Compound	Case	Theory	Remark	Distance from the Cl solute to the nearest Rh atom [Å]	Distance from the Cl solute to the nearest C atom [Å]	Cl solute charge from Bader analysis [e]	Magnetic moment of the Cl solute (Hirshfeld) [μ_B]	Cl solute Voronoi volume [Å^3]
interfacial Cl in the Rh(111)/two-layer graphene coincidence supercell	most stable site, one solute atom per 0.81 nm², matched at 13:16 surface cells, rotated by 13.9°, graphene strained by -1.6% and -1.6%	r2SCAN+rVV10	an idealized interface, with no sites tried inside the graphene	2.35	2.98	-0.47	0.00	18.3